{"formula": "TaRuSi", "sg": "P6̄2m, No. 189", "xc": "r2SCAN", "formation energy per atom [eV atom⁻¹]": -0.68}
{"formula": "Ni₂RhCuN", "sg": "P4/mmm, No. 123", "xc": "r2SCAN", "formation energy per atom [eV atom⁻¹]": 0.06}
{"formula": "CrCo₅", "sg": "Amm2, No. 38", "xc": "r2SCAN", "formation energy per atom [eV atom⁻¹]": 0.17}
{"formula": "Y₄IrSeS₂", "sg": "P2/m, No. 10", "xc": "r2SCAN", "formation energy per atom [eV atom⁻¹]": -1.84}